Calculated properties

r²SCAN predicts that Zn2GeO4 (R-3) has a root-mean-square displacement of Zn along one axis at 298 K of 0.092 Å, a root-mean-square displacement of Ge along one axis at 298 K of 0.079 Å and a root-mean-square displacement of O along one axis at 298 K of 0.104 Å.
r2SCAN+rVV10 predicts that β-PdBi<sub>2</sub> has a root-mean-square displacement of Pd along one axis at 298 K of 0.149 Å and a root-mean-square displacement of Bi along one axis at 298 K of 0.125 Å.
r2SCAN+U gives NiFe<sub>2</sub>(PO<sub>4</sub>)<sub>2</sub> (P2<sub>1</sub>/c, no. 14) a root-mean-square displacement of Ni along one axis at 298 K of 0.076 Å, a root-mean-square displacement of Fe along one axis at 298 K of 0.078 Å, a root-mean-square displacement of P along one axis at 298 K of 0.068 Å and a root-mean-square displacement of O along one axis at 298 K of 0.086 Å.
r²SCAN predicts that SmRhSn (P-62m, no. 189) has a root-mean-square displacement of Sm along one axis at 298 K of 0.090 Å, a root-mean-square displacement of Rh along one axis at 298 K of 0.095 Å and a root-mean-square displacement of Sn along one axis at 298 K of 0.089 Å.
r²SCAN predicts that δ′-Ti<sub>2</sub>N (I4<sub>1</sub>/amd, no. 141) has a root-mean-square displacement of Ti along one axis at 298 K of 0.065 Å and a root-mean-square displacement of N along one axis at 298 K of 0.061 Å.
r2SCAN+U gives Bi2NiGaO6 (R3) a root-mean-square displacement of Bi along one axis at 298 K of 0.074 Å, a root-mean-square displacement of Ni along one axis at 298 K of 0.071 Å, a root-mean-square displacement of Ga along one axis at 298 K of 0.070 Å and a root-mean-square displacement of O along one axis at 298 K of 0.084 Å.
r²SCAN gives monoclinic ErO(OH) a root-mean-square displacement of Er along one axis at 298 K of 0.062 Å, a root-mean-square displacement of O along one axis at 298 K of 0.081 Å and a root-mean-square displacement of H along one axis at 298 K of 0.222 Å.
r²SCAN gives ordered Sn<sub>0.75</sub>Ge<sub>0.25</sub> (P-4m2, no. 115) a root-mean-square displacement of Sn along one axis at 298 K of 0.110 Å and a root-mean-square displacement of Ge along one axis at 298 K of 0.108 Å.
r2SCAN+rVV10 gives V<sub>2</sub>P<sub>4</sub>S<sub>13</sub> (P-1, no. 2) a root-mean-square displacement of V along one axis at 298 K of 0.117 Å, a root-mean-square displacement of P along one axis at 298 K of 0.123 Å and a root-mean-square displacement of S along one axis at 298 K of 0.142 Å.
r2SCAN+rVV10 predicts that GaAlSb2 (I-42d) has a root-mean-square displacement of Ga along one axis at 298 K of 0.107 Å, a root-mean-square displacement of Al along one axis at 298 K of 0.105 Å and a root-mean-square displacement of Sb along one axis at 298 K of 0.098 Å.
r2SCAN+rVV10 predicts that Sc<sub>2</sub>Se<sub>3</sub> (R-3m, no. 166) has a root-mean-square displacement of Sc along one axis at 298 K of 0.098 Å and a root-mean-square displacement of Se along one axis at 298 K of 0.095 Å.
r²SCAN predicts that KNa<sub>2</sub>AuO<sub>2</sub> (Pnnm, no. 58) has a root-mean-square displacement of K along one axis at 298 K of 0.142 Å, a root-mean-square displacement of Na along one axis at 298 K of 0.134 Å, a root-mean-square displacement of Au along one axis at 298 K of 0.105 Å and a root-mean-square displacement of O along one axis at 298 K of 0.119 Å.